Within hybrid DFT (HSE06), the neutral F interstitial in ordered AlP0.8As0.2 [Cm] (50-atom supercell, referenced to the pure elements) (remark: doubtful: it includes the strain energy of another functional's geometry) is found to have a ΔEf of -1.66 eV. LaCo2As2 [I4/mmm] was studied in DFT-PBEsol, where its density of states within about 0.2 eV of the Fermi energy equals 0.542 states/eV per atom, its near-EF spin polarization equals -0.88 % and its largest atomic spin magnetic moment equals 0.789 Bohr magnetons. CdHgZn6TeSe7 [Cm] was studied in DFT-PBEsol, where its formation enthalpy equals -0.53 eV per atom. Within r2SCAN+SOC, CaPdAl6 [P4/mmm] is found to have a density of states within about 0.4 eV of the Fermi energy of 0.267 states/eV per atom. A neutral Mg monovacancy in Mg2Zn3Al [R-3m] (24-atom supercell, referenced to the pure elements) was studied in DFT-PBEsol, where its ΔEf equals 0.99 eV. Within SCAN+rVV10, neutral antisite Mg on the Rh sublattice in MgRh3Zn2O8 [R-3m] (28-atom supercell) is found to have a density of states within about 0.4 eV of the Fermi energy of 0.547 states/eV per atom. Within DFT-PBEsol, Mg3CdSc6Ag2 [I4mm] is found to have a longitudinal wave speed cL in a polycrystal of 4.967 km s⁻¹, a transverse elastic wave velocity in the polycrystal of 2.745 km s⁻¹ and a ΘD (elastic) of 329.4 K. The (10-11) surface plane of Pd2NiSn4 [R-3m] (thickness t = 14.4 Å) was studied in DFT-PBEsol, where its density of states within about 0.2 eV of the Fermi energy equals 0.469 states/eV per atom.